First-principles data

* isolated h-BN monolayer, recoil ejection of B from the surface, kick 25° from the outward normal at a random open azimuth to the outermost B, which has 3 B-N bonds to the surface, 4.06 nm² cell at 0 K, single trajectory after a 21.0 eV recoil: r2SCAN molecular dynamics m(B) within the atomic spheres at t = 38.08 fs 0.28 Bohr magnetons, m(B) within the atomic spheres at t = 50.62 fs 0.37 Bohr magnetons